Computed values

Ni2ScYB2C2 (P4mm, no. 99) by r²SCAN => mean Bader effective charge Q_B of Y 1.87 e, mean Bader effective charge Q_B of Sc 1.79 e, mean Bader effective charge Q_B of Ni -0.13 e, mean Bader effective charge Q_B of B 0.53 e, mean Bader effective charge Q_B of C -2.23 e
Sc6PtP2Se3 (C2/m) by r²SCAN => mean Bader effective charge Q_B of Sc 1.67 e, mean Bader effective charge Q_B of Pt -2.00 e, mean Bader effective charge Q_B of P -1.88 e, mean Bader effective charge Q_B of Se -1.42 e